DFT results

AM05 run on ZrCuAl2 (space group #12) finished: density of states within about 0.4 eV of the Fermi level = 0.329 states/eV per atom
hybrid DFT (HSE06) run on Sc6O3N2 (space group C2/m) finished: density of states within about 0.4 eV of the Fermi level = 0.296 states/eV per atom, energy of mixing from Sc6N5 and Sc6O5 in the C2/m structure = -68.90 meV/atom
r2SCAN+SOC run on La3PbC (space group #166), Bi replacing Pb (BiPb), 1 in 7 finished: density of states within about 0.4 eV of the Fermi level = 0.552 states/eV per atom
AM05 run on CaLa3Ti4O12 (space group #6), F replacing O (FO) (site 7 of 8), 1 in 24 finished: density of states within about 0.4 eV of the Fermi level = 0.422 states/eV per atom
MS-PBEl run on UNi4Zn (space group #216), Cu replacing Zn (CuZn), 1 in 4 finished: density of states within about 0.4 eV of the Fermi level = 1.284 states/eV per atom
WC run on gold (space group #229), substitutional Rh (RhAu), 1 in 32 finished: density of states within about 0.4 eV of the Fermi level = 0.356 states/eV per atom
hybrid DFT (HSE06) run on Ag5CuSn2 (space group Fmm2), Au substituting for Ag (site 2 of 5), 1 in 20 finished: density of states within about 0.4 eV of the Fermi level = 0.241 states/eV per atom
DFT (r2SCAN) run on ordered SrCu2As0.5Sb1.5 (space group #115), neutral Cu vacancy (VCu) (site 2 of 3), 30-atom cell finished: density of states within about 0.4 eV of the Fermi level = 0.329 states/eV per atom
DFT (r2SCAN) run on ordered Hf0.5Zr0.5Ir2Zn (space group #123), Sc replacing Zr (ScZr), 1 in 4 (remark: doubtful) finished: density of states within about 0.4 eV of the Fermi level = 0.158 states/eV per atom
optB88-vdW run on Nb2AlC MAX phase, Ag replacing Al (AgAl), 25% Ag finished: density of states within about 0.4 eV of the Fermi level = 0.429 states/eV per atom
DFT-PBEsol run on iridium monoboride (space group #63), Cu replacing Ir (CuIr), 1 in 16 finished: density of states within about 0.4 eV of the Fermi level = 0.198 states/eV per atom
DFT-PBEsol run on Na3Pt10Si5 (space group #155) finished: density of states within about 0.4 eV of the Fermi level = 0.355 states/eV per atom
DFT (LDA) run on palladium (space group #225), substitutional Ti (TiPd), 1 in 27 finished: density of states within about 0.4 eV of the Fermi level = 1.459 states/eV per atom
hybrid DFT (HSE06) run on La4Pd2Sn5 (space group #12) finished: density of states within about 0.4 eV of the Fermi level = 0.386 states/eV per atom
DFT (r2SCAN) run on Sr2PdCu3Sn4 (space group #21), Ca replacing Sr (CaSr), 1 in 6 finished: density of states within about 0.4 eV of the Fermi level = 0.421 states/eV per atom
DFT (r2SCAN) run on W2Mo2GeSi7 (space group Cm), neutral W vacancy (next to 2 Ge and 8 Si), 36-atom cell finished: density of states within about 0.4 eV of the Fermi level = 0.122 states/eV per atom
AM05 run on LiBa3Ru2O9 (space group #164), neutral Li self-interstitial (Li_i), 30-atom cell finished: density of states within about 0.4 eV of the Fermi level = 0.583 states/eV per atom
r2SCAN+SOC run on AgCu2Al (space group #99) finished: density of states within about 0.4 eV of the Fermi level = 0.255 states/eV per atom
WC run on WMoCuAl5 (space group #123) finished: density of states within about 0.4 eV of the Fermi level = 0.190 states/eV per atom
DFT-PBEsol run on VWMoRu (space group #216), neutral Mo vacancy (Vac_Mo), 32-atom cell finished: density of states within about 0.4 eV of the Fermi level = 1.019 states/eV per atom
HSE12s run on Ce2CuPtIn (space group #26) (remark: doubtful: the average over energy may be far from the value at the Fermi level itself, and can even change the other way) finished: density of states within about 0.4 eV of the Fermi level = 1.030 states/eV per atom
DFT-PBEsol run on ordered Mg0.25Zn0.75Pd (space group #123), neutral Pd on the Zn site (PdZn) (site 2 of 3), 32-atom cell finished: density of states within about 0.4 eV of the Fermi level = 0.217 states/eV per atom
DFT (LDA) run on TaVPt6 (space group P4/mmm), neutral Ta-on-Pt antisite (next to 8 Pt and 4 V), 32-atom cell finished: density of states within about 0.4 eV of the Fermi level = 0.925 states/eV per atom, spin polarisation near the Fermi level = 45.05 %, net spin moment of the cell = 7.183 μB, largest spin moment on one atom = 1.512 μB
DFT-PBEsol run on Sr2Pt2InSn3 (space group #1) finished: density of states within about 0.4 eV of the Fermi level = 0.368 states/eV per atom
DFT (r2SCAN) run on Zr5Te6 (space group P-3m1), Lu substituting for Zr (site 1 of 4), 1 in 15 finished: density of states within about 0.4 eV of the Fermi level = 0.594 states/eV per atom
DFT-PBEsol run on In6Se3S2 (space group #12), neutral In vacancy (VIn) (next to 3 S), 33-atom cell (remark: doubtful) finished: density of states within about 0.4 eV of the Fermi level = 0.329 states/eV per atom
DFT (LDA) run on FeCoSn2 (space group P4/mmm) finished: density of states within about 0.4 eV of the Fermi level = 0.889 states/eV per atom, spin polarisation near the Fermi level = -7.00 %, largest spin moment on one atom = 1.141 μB
DFT (LDA) run on Zr3GaN (space group #63), H replacing N (HN), 1 in 6 finished: density of states within about 0.4 eV of the Fermi level = 0.687 states/eV per atom
DFT (r2SCAN) run on CdHfBi (space group Fmmm) finished: density of states within about 0.4 eV of the Fermi level = 0.453 states/eV per atom
r2SCAN+SOC run on Pd4AuIn3 (space group P4/mmm), neutral Au-on-Pd antisite, 32-atom cell finished: density of states within about 0.4 eV of the Fermi level = 0.342 states/eV per atom
BEEF-vdW run on Y2ScRh3 (space group #123), Mg replacing Sc (MgSc), 1 in 4 finished: density of states within about 0.4 eV of the Fermi level = 0.464 states/eV per atom
HISS run on SrSn4 (space group #15), Sb replacing Sn (SbSn) (11-fold site), 1 in 24 finished: density of states within about 0.4 eV of the Fermi level = 0.394 states/eV per atom